Calculated properties

Formula  Space group  System  Method  ΔE vs. the undeformed cell [meV per atom]  Average of the two in-plane principal stresses (tension taken as positive) [GPa]
NiCoGeSi  Pm, No. 6  (001) plane strained biaxially by -0.5%  MACE-MPA-0 (machine-learned potential)  0.488  -1.237